ωB97X-D3(BJ) predicts that the homogeneous gas reaction in which MoO2I2 and Al(C2H5)3 swap ligands to yield MoO2(C2H5)I and Al(C2H5)2I has a Mo-C distance (new bond in the first product) of 2.09 Å, a Mo-C Mayer bond order (new bond in the first product) of 1.03, a Hirshfeld charge on the Mo in the first product of 0.81 e, a Al-I distance (new bond in the second product) of 2.47 Å, a Al-I Mayer bond order (new bond in the second product) of 1.15 and a Hirshfeld charge on the Al in the second product of 0.51 e.

ωB97X-D3(BJ) gives the transition state of the gas-phase silylation Mo(CH2CHCH2)Cp(CO)2 + SiHCl3 → Mo(SiCl3)Cp(CO)2 + CH3CHCH2 (along the singlet reaction coordinate) a Mo-C distance (breaking bond) of 2.34 Å, a Mo-C Mayer bond order (breaking bond) of 0.81, a H-Si distance (breaking bond) of 2.43 Å, a H-Si Mayer bond order (breaking bond) of 0.05, a Mo-Si distance (forming bond) of 2.48 Å and a Mo-Si Mayer bond order (forming bond) of 0.91.

ωB97X-D3(BJ) gives the gas-phase ligand exchange MoI4 + Zn(C2H5)2 → Mo(C2H5)I3 + Zn(C2H5)I a Mo-C distance (new bond in the first product) of 2.04 Å, a Mo-C Mayer bond order (new bond in the first product) of 1.08, a Hirshfeld charge on the Mo in the first product of 0.42 e, a Zn-I distance (new bond in the second product) of 2.42 Å, a Zn-I Mayer bond order (new bond in the second product) of 1.10 and a Hirshfeld charge on the Zn in the second product of 0.45 e.